Calculated properties

With r2SCAN+rVV10, we obtain for HfCl4 adsorbed on a full inhibitor layer of 1-hexyne (bound by BuCCH → C6H9* + ½ H2; 5.4 per nm²) on bare W(110) (1.48 nm² cell) (remark: not checked against measurements) an adsorption energy for molecular (undissociated) adsorption, negative if favourable of -0.44 eV.
Calculations on HfI4 adsorbed on a full inhibitor layer of bis(dimethylamino)dimethylsilane (bound by SiMe2(NMe2)2 + H* → SiC4H12N* + C2H7N; 2.1 per nm²), less one molecule per cell, on amorphous SiO2 with 4.1 OH per nm² (1.45 nm² cell) with rev-vdW-DF2//r2SCAN+rVV10 (remark: not checked against measurements; one patch of a glass that a learned potential made; the reference layer relaxed to a lower form; the slab has a lower form) yield an adsorption energy for molecular (undissociated) adsorption, negative if favourable of -0.52 eV.
Calculations on (cyclopentadienyl)tris(dimethylamido)hafnium adsorbed on a full inhibitor layer of pyridine (bound by pyridine → pyridine*; 2.5 per nm²), less one molecule per cell, on clean ruthenium (0001) surface (1.57 nm² of surface per supercell) with optB88-vdW//r2SCAN+rVV10 (remark: not checked against measurements) yield an adsorption energy for molecular (undissociated) adsorption, negative if favourable of -1.67 eV.
With rev-vdW-DF2//r2SCAN+rVV10, we obtain for MoO2Cl2 adsorbed on a full inhibitor layer of butanethiol (bound by BuSH + OH* → C4H9S* + H2O; 3.3 per nm²), less one molecule per cell, on OH-terminated amorphous HfO<sub>2</sub> (6.7 OH nm⁻²) (1.19 nm² of surface per supercell) (remark: not checked against measurements; one patch of a glass that a learned potential made) an adsorption energy for molecular (undissociated) adsorption, negative if favourable of -0.99 eV.
With HSE06-D3(BJ)//r2SCAN+rVV10, we obtain for HfCl4 adsorbed on a full inhibitor layer of dichlorodimethylsilane (bound by SiMe2Cl2 + H* → SiC2H6Cl* + HCl; 2.6 per nm²), less one molecule per cell, on amorphous Si<sub>3</sub>N<sub>4</sub> surface with 4.3 NH<sub>2</sub> nm⁻² and 4.3 NH nm⁻² (1.16 nm² of surface per supercell) (remark: not checked against measurements; one patch of a glass that a learned potential made; the slab has a lower form) an adsorption energy for molecular (undissociated) adsorption, negative if favourable of -1.93 eV.
With rev-vdW-DF2//r2SCAN+rVV10, we obtain for MoCl5 adsorbed on a full inhibitor layer of trimethoxy(propyl)silane (bound by Si(nPr)(OMe)3 + H* → SiC5H13O2* + CH4O; 1.8 per nm²) on TiN(111) with a full monolayer of O at the next-layer N lattice sites and 1/3 ML H bonded to O (1.62 nm² of surface per supercell) (remark: not checked against measurements; the adsorbed precursor is ionized, so this holds only at about one per cell) an adsorption energy for molecular (undissociated) adsorption, negative if favourable of -1.50 eV.
With rev-vdW-DF2//r2SCAN+rVV10, we obtain for H2O adsorbed on a full inhibitor layer of acetic acid (bound by AcOH → C2H3O2* + ½ H2; 6.7 per nm²) on clean copper (111) surface (1.48 nm² of surface per supercell) (remark: r2SCAN+rVV10 missed its lab check on layers' densities and losses; includes a rearrangement of the surface) an adsorption energy for molecular (undissociated) adsorption, negative if favourable of -0.27 eV.
Calculations on isopropanol adsorbed on OH-terminated amorphous Al<sub>2</sub>O<sub>3</sub> (7.2 OH nm⁻²) (1.11 nm² of surface per supercell) with ωB97M-V//r2SCAN+rVV10 (remark: not checked against measurements; one patch of a glass that a learned potential made; the slab has a lower form) yield an adsorption energy for molecular (undissociated) adsorption, negative if favourable of -1.26 eV.
Calculations on tricarbonyl(cycloheptatriene)molybdenum adsorbed on a full inhibitor layer of aniline (bound by aniline → C6H6N* + ½ H2; 2.6 per nm²) on bare Mo(110) (1.54 nm² cell) with optB88-vdW//r2SCAN+rVV10 (remark: not checked against measurements; its electronic state is in doubt) yield an adsorption energy for molecular (undissociated) adsorption, negative if favourable of -0.82 eV.